When the reaction Ca* + 2 F* + 2 SiI4(g) → Ca vacancy + CaI2(g) + 2 SiFI3(g) at a top Ca atom (originally bonded to 7 F) on CaF2(111) (1.52 nm² cell) is calculated with ωB97M-V//r²SCAN+rVV10 (remark: r2SCAN+rVV10 missed its lab check on which materials etch), the overall reaction energy per atom removed is 4.82 eV.
We ran harmonic transition-state theory on optB88-vdW//rev-vdW-DF2 on Rh(CH2CHCHCH2)(ads) → Rh(CH2CHCHCH)(ads) + H(ads) on the Rh(100) surface (remark: the same calculation in rev-vdW-DF2 missed its lab check on barriers) and found that its log10 of the forward rate constant in s⁻¹ (200 °C) is 8.5, its log10 of the forward rate constant in s⁻¹ (300 °C) is 9.3, its log10 of the forward rate constant in s⁻¹ (400 °C) is 9.8 and its log10 of the backward rate constant in s⁻¹ (300 °C, per site at unit coverages) is 8.1.
We ran r2SCAN on the substitutional-interstitial Al-H pair (Al on the Mo site) in Mo (Im-3m) (108-site cell, d_pair = 3.62 Å, 1 host neighbor in common, CN(H–Mo) = 4) (remark: not checked against measurements) and found that its binding energy (positive if they attract) is 0.049 eV.
When a surface O atom (bonded to H and 2 Hf, and to Hf of the adsorbate; 0.2 Å above the adsorbate-free surface's top heavy atom) beside the adsorbed product of the step O-Hf(NMe2)3* + H2O → O-Hf(NMe2)2(OH)* + HNMe2 (earlier: Hf(NMe2)4 binds at O-H and loses NMe2 as HNMe2) on hydroxylated (001) surface of monoclinic HfO2 with 7.6 bridging OH groups per nm² (surface coverage 0.95 nm⁻²) is calculated with PBEsol ΔSCF on r²SCAN+rVV10 geometries (remark: its lab check passed, but had no case like this; the product may have lower forms), the core-level O 1s binding energy (from the vacuum level of the adsorbate-free surface, calibrated to one measured line) is 537.09 eV and the core-level O 1s binding-energy shift (relative to the substrate's own line) is 1.68 eV.
When the Si-Si bond oxidation of SiH(OSiH3)(SiH3)-SiH3 (cluster model of silicon's native oxide) by H2O2 with NH3 in aqueous solution (3 more explicit waters, c(etchant) = 1 mol/L, etchant preassembled, oxidation in multiple steps) is calculated with LC-ωPBE-D3(BJ)/SMD//B3LYP-D4 (remark: this method missed its lab check; in ωB97M-V/SMD it lies below a neighboring minimum, so is no barrier from that side), the Gibbs energy of the first transition state relative to the separated reactants (Si-O forms and H transfer, 25 °C) is 34.2 kJ/mol.
When the PtCl2(CO)2···GeH3 pre-reaction complex for gas-phase abstraction leading to PtCl(CO)2 + GeH3Cl (2S+1 = 2) is calculated with r²SCAN-D4//ωB97X-D3(BJ) (remark: not checked against measurements; strong spin-orbit coupling is left out), the enthalpy at 298 K relative to the separated reactants is -34.0 kJ/mol.
We ran rev-vdW-DF2 on the reaction Al(C2H5)(EtCp)* → Al(C2H5)* + (EtCp)* on Al-terminated NiAl(100) (remark: this method puts whole depositions too far uphill; an adsorbate's ring lies on the surface, and has nearly left its metal) and found that its reaction energy (each species adsorbed separately) is -1.19 eV.
We ran DD-r²SCAN on the Al–Te complex (Al(Si)–Te(Si)) in diamond cubic Si (Fd-3m) (μ_tot(q = +1) = 0 μB, μ_tot(q = 0) = 1 μB) (remark: depends on the cell's size; from an extrapolated curve; such barriers missed their lab check, and real ones can be far lower) and found that its classical capture barrier from the configuration-coordinate curves (electron capture at charge +1) is 0.13 eV.
We ran HISS on Rh on the Ti site (Rh(Ti)) in antiferrodistortive SrTiO3 (μ_tot(q = +2) = 3 μB, μ_tot(q = +1) = 2 μB) (remark: depends on the cell's size; the host itself traps this carrier about as well; may include a distortion of the host itself; this method missed its lab check) and found that its transition level above valence band (+2/+1) is 0.56 eV and its transition level below conduction band (+2/+1) is 3.50 eV.
We ran HSE06 on Al on Si's site next to interstitial Na in α-quartz SiO2 (P3221) (charge -1, spin 1/2, about C1 symmetry, nucleus: Al with 4 O at 1.71 to 1.78 Å, part of the defect, 3.24 Å from the atom with the most spin) (remark: this charge is never the stable one) and found that its quadrupole coupling eQVzz/h of ²⁷Al is 6.72 MHz, its field-gradient asymmetry η is 0.43 and its net spin on the atom (in its Voronoi cell) is 0.001 electrons.
When an ordered monolayer of the phosphonic acid C4H11O3P (R-PO(OH)2 → RPO3H* + ½ H2, R = butyl) on Al(111) (clean surface) is calculated with r²SCAN+rVV10 on rev-vdW-DF2 geometries (remark: not checked against measurements; a thicker slab binds a little more weakly; a small difference, which magnifies errors), the reaction energy per added molecule (on going from 3.63 to 4.15 per nm², negative if favourable) is -3.0 eV and the reaction energy per added molecule (on going from 4.15 to 4.84 per nm², negative if favourable) is -2.5 eV.
We ran HSE06 ΔSCF on r²SCAN+rVV10 geometries on a surface Ge atom (bonded to 3 Ge, and to In of the adsorbate; 0.3 Å below the adsorbate-free surface's top heavy atom; one of 2 alike) beside the adsorbed product of the step InMe2* → InMe* + Me* (earlier: InMe3 dissociates at its bond to Me) on bare Ge(100), with buckled dimers (p(2×2)) (coverage 0.78 per nm²) (remark: its lab check passed, but had no case like this; a 3p hole stands in for the 3d one; the product may have lower forms) and found that its core-level Ge 3d5/2 binding energy (from the vacuum level of the adsorbate-free surface, calibrated to one measured line) is 33.56 eV and its core-level Ge 3d5/2 binding-energy shift (relative to the substrate's own line) is -0.26 eV.
We ran RPBE//r²SCAN+rVV10 on the reaction CBr4(g) → CBr3* + Br* (dissociative adsorption) at the two atoms of one dimer (bare As and bare As) on GaAs(001)-β2(2×4), clean (for a top dimer in a 2.55 nm² periodic cell) (remark: not checked against measurements; the adsorbed state is at another site) and found that its adsorption energy before reaction (negative if bound) is 0.24 eV.
When the Nb–Zn complex (Nb(Sn)–Zn(Sn)) in cassiterite (SnO2) (ground-state configuration in each charge state) is calculated with DD-r²SCAN (remark: not checked against measurements), the transition level above valence band (+1/0) is 1.09 eV, the pressure coefficient of the transition level's height above the valence band (+1/0) is -5 meV/GPa and the pressure coefficient of the transition level's depth below the conduction band (+1/0) is 59 meV/GPa.
We ran r²SCAN-D4//ωB97X-D3(BJ) on Hf(N(CH3)2)4(g) + N2H4(g) → Hf(N(CH3)2)3(NH2NH)(g) + HN(CH3)2(g) (remark: the same calculation in ωB97M-V missed its lab check on transition metals' reaction enthalpies) and found that its reaction enthalpy at 298 K is -27.6 kJ/mol.
We ran r²SCAN+rVV10 with HSE06 band edges on Se on the Sb site (Se(Sb)) in ordered AlSb0.5As0.5 (P-4m2) (atomically ordered alloy, growth limit most favourable to defect formation, selenium and antimony chemical potentials of -1.65 and -0.48 eV, respectively, measured from the elements) (remark: not checked against measurements) and found that its formation energy with Fermi level at valence band top (charge +1) is -0.56 eV, its formation energy with Fermi level at valence band top (charge -1) is 2.56 eV and its formation energy with Fermi level in mid gap is 0.10 eV.
We ran r²SCAN on HSE06 geometries on B on Si's site next to interstitial F in 4H-SiC (P63mc) (4H polytype, charge -1, spin 1/2, on the quasi-cubic site of Si, about C1 symmetry, nucleus: B with 1 F at 1.39 Å and 3 C at 1.71 to 1.72 Å, part of the defect, 3.22 Å from the atom with the most spin) (remark: this charge is never the stable one; in a test radical the isotropic part was over 25% off the all-electron value) and found that its isotropic ¹¹B hyperfine coupling a is 5.52 MHz and its axial ¹¹B hyperfine coupling b (A∥ = a + 2b) is 2.69 MHz.
We ran r²SCAN+rVV10 on the removal of one surface atom as ZrO2(g) on initially bare ZrN (100) (4.8 nm⁻² N → O) (0.84 nm² surface cell) (remark: not checked against measurements; an upper bound; r2SCAN+rVV10's magnetism here may be an artefact) and found that its removal energy (at the easiest site found, with any ligands taken from the surface) is 10.25 eV.
When F replacing N near the interface of SiO2 on the polar GaN surfaces (3.2 Å from the SiO2/Ga-face GaN(0001) interface (interface 1), on the GaN side) is calculated with HISS (remark: one site in one model; a metastable level in HSE06; its depth differs with its charge; the same calculation in HSE06 missed its lab check), the transition level above valence band of GaN (+2/+1) is 3.22 eV and the transition level above valence band of GaN (+1/0) is 2.72 eV.
When a Ga atom (bonded to 4 O; 3.37 Å from the defect) at an O vacancy holding one H (charge +1; as H on metal; the missing O was bonded to 2 Ga and 1 Zn; nearest metals Zn at 1.9 Å, Ga at 2.0 Å, Ga at 2.5 Å, Ga at 3.1 Å and Ga at 3.2 Å) in amorphous Ga-Zn-O with Ga:Zn = 2:1 is calculated with HSE06 on r²SCAN geometries (remark: such values missed their lab check; a learned potential made the glass), the quadrupole coupling C_Q of ⁷¹Ga is -9.8 MHz.
When the reaction Co(acac)3(g) + 3/2 Al(CH3)2Cl(g) → CoAl(s) + 1/2 AlCl3(g) + 9/2 C2H4(g) + 6 CO(g) + 3 CH4(g) (acac: acetylacetonate) is calculated with rev-vdW-DF2 (remark: this method missed its lab check, putting depositions too far uphill), the electronic reaction energy is 8.21 eV, the reaction free energy with each gas at 1 bar (200 °C) is -0.84 eV, the reaction free energy with each gas at 1 bar (300 °C) is -2.54 eV and the reaction free energy with each gas at 1 bar (400 °C) is -4.21 eV.
We ran r2SCAN on an O atom (bonded to 3 Ga; 3.72 Å from the defect) at an O vacancy holding two H (charge +2; as one H on metal and a hydroxyl; the missing O was bonded to 1 In and 2 Ga; nearest metals Ga at 1.8 Å, In at 2.2 Å, Ga at 2.5 Å, Ga at 3.4 Å and Ga at 3.8 Å) in amorphous InGaZnO_x (In/Ga/Zn molar ratio 2/3/1) (remark: not checked against measurements; a learned potential made the glass; without the cell's charged background, about 0.2 eV higher per unit of positive charge; with the core hole its sign may differ) and found that its initial-state O 1s binding-energy shift (relative to its element's mean in the defect-free film) is 0.69 eV and its initial-state O 1s binding-energy shift (relative to the same atom without the defect) is 0.21 eV.
When N on S's site in stibnite Sb2S3 (Pnma) (on the 4c site with 3 Sb neighbours at a mean 2.75 Å, in the growth that favours it most, with chemical potentials relative to the elements of -1.03 eV for N and -0.53 eV for S) is calculated with r²SCAN+rVV10 with HSE06 band edges (remark: not checked against measurements), the formation energy with Fermi level at valence band top (charge +4) is 0.86 eV, the formation energy with Fermi level at valence band top (charge +3) is 1.51 eV, the formation energy with Fermi level at valence band top (charge +2) is 1.90 eV and the formation energy with Fermi level at valence band top (charge +1) is 2.76 eV.
When La on Zr's site next to Nb on Zr's site in monoclinic ZrO2 (P21/c) (charge +1, spin 1/2, about C1 symmetry, nucleus: Zr with 7 O at 2.03 to 2.32 Å, 2.23 Å from the atom with the most spin) is calculated with PBEsol on HSE06 geometries (remark: a lower, rearranged state exists), the quadrupole coupling eQVzz/h of ⁹¹Zr is 25.1 MHz and the net spin on the atom (in its Voronoi cell) is 0.005 electrons.